Calculated properties

1. cubic InAs in F-43m, Mn(In), defect charge -1, spin moment 5 μB, concentration 1·10²⁰ cm⁻³, neglecting scattering by free electrons and holes: PBEsol (partly with r2SCAN force constants) + T-matrix and Boltzmann transport (remark: the same calculation in r2SCAN missed its lab check on dopants that give free carriers; the defect's scattering is probably a little low; leaves out scattering by the defect's spin or reorientation; the change in the bonds probably reaches beyond the atoms calculated; the host's gap nearly or wholly closes in this functional) mean phonon relaxation rate due to defect scattering at 0.5 THz 0.097 ns⁻¹, mean phonon relaxation rate due to defect scattering at 1 THz 3.6 ns⁻¹, mean phonon relaxation rate due to defect scattering at 1.5 THz 36 ns⁻¹, mean phonon relaxation rate due to defect scattering at 2 THz 36 ns⁻¹
2. 4H-SiC in P63mc, Cu on Si's site, 4H polytype, hexagonal (h) Si site, charge -2, 1 unpaired electron, no free-carrier scattering, 1e20 defects/cm³: r2SCAN + T-matrix and Boltzmann transport (remark: this method missed its lab check on dopants that give free carriers; the defect's scattering is probably a little low; leaves out scattering by the defect's spin or reorientation; rough, as its electronic state depends on the k-points; sensitive to a small gap between the defect's levels) mean phonon relaxation rate due to defect scattering at 2 THz 0.96 ns⁻¹, mean phonon relaxation rate due to defect scattering at 3 THz 6.8 ns⁻¹, mean phonon relaxation rate due to defect scattering at 4 THz 77 ns⁻¹, mean phonon relaxation rate due to defect scattering at 6 THz 230 ns⁻¹, mean phonon relaxation rate due to defect scattering at 8 THz 140 ns⁻¹, mean phonon relaxation rate due to defect scattering at 12 THz 110 ns⁻¹